BEEF-vdW on rev-vdW-DF2 geometries run on clean Ag(111), ordered monolayer of the thiol C6HF5S (R-SH → RS* + ½ H2, R = pentafluorophenyl), 2.78 molecules per square nanometre, with 1 in the computational cell (remark: not checked against measurements; without the metal adatoms that real thiolates bind) finished: reaction energy per molecule relative to the uncoated surface and gas-phase molecules (negative = favorable) = -0.71 eV
rev-vdW-DF2 run on clean Pt(111), ordered monolayer of the phosphonic acid C18H39O3P (R-PO(OH)2 → RPO3H* + ½ H2, R = octadecyl), 4.28 molecules per square nanometre, with 2 in the computational cell (remark: not checked against measurements) finished: reaction energy per molecule relative to the uncoated surface and gas-phase molecules (negative = favorable) = -2.21 eV, energy change per unit area on reaction of the gas with the uncoated surface (negative if energy is released) = -9.5 eV/nm², φ (uncoated substrate) = 5.98 eV